Calculated properties

DFT (r2SCAN) predicts that an O vacancy holding one H in amorphous InGaZnO4 of low density (4.75 g/cm³) (charge -1, with H bonded to Ga at 1.58 Å, In at 2.21 Å, and 2.72 Å from the nearest O) (remark: a learned potential made the glass; this method's wavenumbers just missed their lab check) has a highest harmonic vibrational frequency of H of 1842 cm⁻¹ and a Bader charge on H of -0.44 e.